First-principles data

| Formula | Case | Method | Remark | Transition-state energy relative to that on the clean surface, both referenced to the gas phase [eV] |
|---|---|---|---|---|
| *(CH3)3CNH2 → *(CH3)3CNH + *H on C6H6*-precovered Mo(110), 1.7 C6H6* nm⁻² | 1.75 nm² cell | rev-vdW-DF2 | this method missed its lab check on clean surfaces' barriers; the clean surface's cell may differ in width | 0.23 |
| reaction HCOOH* → CHOH* + O* on Ru(10-15) precovered with 1.2 DMPD per nm² | 1.69 nm² cell, dmpd: 2,4-dimethylpentadienyl | RPBE//rev-vdW-DF2 | the clean surface was searched harder than the layer; the clean surface's cell may differ in width | 0.04 |
| reaction Rh(acac)(cod)* → Rh(cyclo[CH2CH2CHCHCH2CHCHCH])(acac)* + H* on Rh(111) precovered with 11.4 Al per nm² | 1.57 nm² cell, acac: acetylacetonate, cod: 1,5-cyclooctadiene | r²SCAN+rVV10//rev-vdW-DF2 | the same calculation in rev-vdW-DF2 missed its lab check on clean surfaces' barriers; the layer has a lower arrangement that the search missed; the search may have missed a lower arrangement of the layer; the slab's lower magnetic state isn't used; it binds differently on the clean surface | -0.44 |